HSE06 on r2SCAN+rVV10 geometries run on free-standing (001) slab of polar orthorhombic (Pca21) ZrO2 with 6 cation layers, polar axis ∥ c, H2O coverage of 3 per 27 Å² cell on each face, face signs from as-cut P (remark: not checked against measurements) finished: energy of the crystal that it was cut from relative to the bulk monoclinic (P21/c) phase = 62.7 meV per cation
r2SCAN+rVV10 run on free-standing (110) slab of tetragonal (P42/nmc) HfO2 with 12 cation layers, Miller indices referred to a 3.6 × 3.6 × 5.2 Å cell, clean surface (remark: not checked against measurements) finished: energy of the crystal that it was cut from relative to the bulk monoclinic (P21/c) phase = 127.8 meV per cation
r2SCAN on r2SCAN+rVV10 geometries run on free-standing (011) slab of polar orthorhombic (Pca21) Hf0.5Zr0.5O2 with 3 cation layers, alternately stacked Hf and Zr planes, polar direction parallel to c, bare faces designated by the polarization of the bulk-truncated slab (remark: not checked against measurements) finished: energy of the crystal that it was cut from relative to the bulk monoclinic (P21/c) phase = 54.6 meV per cation